Compound & System & Method & Shortest Mn–Ni interatomic distance involving the solute [Å] & Shortest Mn–Al interatomic distance involving the solute [Å] & Hirshfeld magnetic moment on the Mn solute atom [μB] & Site volume of the Mn solute from Voronoi tessellation [Å^3] \\
\hline
NiAl (CsCl prototype), Σ5 (210)[001] symmetric tilt GB, Mn on Ni site & most stable site, one solute atom per 0.73 nm² & r2SCAN meta-GGA & 2.42 & 2.53 & 3.45 & 13.0 \\